Computed values

compound; system; functional; remark; log10 k_des (s⁻¹) at 200 °C; log10 k_des (s⁻¹) at 300 °C; log10 k_des (s⁻¹) at 400 °C
adsorbed Si(CH₃)₃(OC(CH₃)(CHC(CH₃)(O))) on ruthenium (0001); -; detailed balance with unit sticking on optB88-vdW//rev-vdW-DF2; the same calculation in rev-vdW-DF2 missed its lab check on binding energies; -6.3; -1.6; 1.7
Rh(111) with adsorbed BCl₃; -; detailed balance with unit sticking on optB88-vdW//rev-vdW-DF2; the same calculation in rev-vdW-DF2 missed its lab check on binding energies; 1.9; 4.4; 6.1
Mo(321) with adsorbed MoO₂Cl₂; -; detailed balance with unit sticking on rev-vdW-DF2; "this method missed its lab check on binding energies; some starts fell apart, so it may be short-lived"; -46.7; -35.4; -27.5
surface-bound SiBr₃Cl on silicon-terminated tetragonal WSi₂(112); -; detailed balance with unit sticking on rev-vdW-DF2; this method missed its lab check on binding energies; 12.1; 12.8; 13.4
SiH₃I adsorbed at the Si-terminated (011) face of MnP-structured RhSi, with axes b < a < c; -; detailed balance with unit sticking on rev-vdW-DF2; "this method missed its lab check on binding energies; a pose with a barely broken bond is lower; some starts fell apart, so it may be short-lived"; 8.3; 9.8; 10.8
chd adsorbed on Si-terminated Mo3Si(110); chd: 1,3-cyclohexadiene; detailed balance with unit sticking on optB88-vdW//rev-vdW-DF2; the same calculation in rev-vdW-DF2 missed its lab check on binding energies; 3.9; 6.4; 8.1
MoOBr₂–MoSi₂(110) adsorption system (tetragonal substrate, molybdenum/silicon surface termination); -; detailed balance with unit sticking on RPBE//rev-vdW-DF2; the same calculation in rev-vdW-DF2 missed its lab check on binding energies; -11.2; -5.9; -2.2
SiH₂I₂ surface species on NiSi(010) with Ni and Si in the outermost layer (axis lengths b < a < c); -; detailed balance with unit sticking on r2SCAN+rVV10//rev-vdW-DF2; "the same calculation in rev-vdW-DF2 missed its lab check on binding energies; some starts fell apart, so it may be short-lived"; 1.7; 4.4; 6.2
CH₃ adsorbed on TiN(100) exposing both N and Ti atoms; -; detailed balance with unit sticking on rev-vdW-DF2; this method missed its lab check on binding energies; -2.9; 0.2; 2.4
H2 adsorbed on Si/Ti-terminated C54-TiSi2(131) (axes a < b < c); -; detailed balance with unit sticking on rev-vdW-DF2; this method missed its lab check on binding energies; 10.4; 10.9; 11.3
N2 adsorbed on Al/Co-terminated CoAl(110); -; detailed balance with unit sticking on RPBE//rev-vdW-DF2; the same calculation in rev-vdW-DF2 missed its lab check on binding energies; 10.9; 11.7; 12.2
Al(C2H5)2(hfac) adsorbed on Al-terminated θ-CuAl2(001); hfac: hexafluoroacetylacetonate; detailed balance with unit sticking on r2SCAN+rVV10//rev-vdW-DF2; the same calculation in rev-vdW-DF2 missed its lab check on binding energies; -7.9; -3.0; 0.4
NbF₅ on Si-terminated NbSi₂(101̄2); -; detailed balance with unit sticking on rev-vdW-DF2; this method missed its lab check on binding energies; 10.6; 11.8; 12.6
Ir(111) with adsorbed SiF(CH₃)₃; -; detailed balance with unit sticking on rev-vdW-DF2; this method missed its lab check on binding energies; 11.1; 11.7; 12.1
Mo/N-terminated β-Mo₂N(001) with adsorbed HBr; -; detailed balance with unit sticking on r2SCAN+rVV10//rev-vdW-DF2; "the same calculation in rev-vdW-DF2 missed its lab check on binding energies; some starts fell apart, so it may be short-lived"; 8.5; 9.5; 10.2
SiH4 adsorbed on Si-terminated ZrSi2(021) (axes c < a < b); -; detailed balance with unit sticking on r2SCAN+rVV10//rev-vdW-DF2; the same calculation in rev-vdW-DF2 missed its lab check on binding energies; 11.6; 12.1; 12.4
N₂ adsorbed on IrAl(110) exposing both Al and Ir atoms; -; detailed balance with unit sticking on r2SCAN+rVV10//rev-vdW-DF2; the same calculation in rev-vdW-DF2 missed its lab check on binding energies; 8.6; 9.8; 10.5
Ti(C₆H₆)₂ on Al-terminated Al₃Ti(110); -; detailed balance with unit sticking on optB88-vdW//rev-vdW-DF2; the same calculation in rev-vdW-DF2 missed its lab check on binding energies; 8.3; 9.7; 10.7
Al(C₂H₅)₂(C5H7O2) at the Al/Rh-terminated RhAl (110) surface; acac: acetylacetonate; detailed balance with unit sticking on optB88-vdW//rev-vdW-DF2; the same calculation in rev-vdW-DF2 missed its lab check on binding energies; 3.2; 6.4; 8.6
SiCl₃I on Si-terminated NiSi₂(111); -; detailed balance with unit sticking on r2SCAN+rVV10//rev-vdW-DF2; the same calculation in rev-vdW-DF2 missed its lab check on binding energies; 11.9; 12.7; 13.2
Zn(iPr-amd)(C2H5) adsorbed on Co(0001); iPr-amd: N,N'-diisopropylacetamidinate; detailed balance with unit sticking on rev-vdW-DF2; this method missed its lab check on binding energies; -2.6; 1.4; 4.2
CH3CH(CH3)CH(CH3)CH3 adsorbed on Al-terminated RuAl(100); -; detailed balance with unit sticking on rev-vdW-DF2; this method missed its lab check on binding energies; 10.9; 11.6; 12.2
Cu(111) with adsorbed CH₃C(O)CHO; -; detailed balance with unit sticking on optB88-vdW//rev-vdW-DF2; the same calculation in rev-vdW-DF2 missed its lab check on binding energies; 6.9; 8.9; 10.3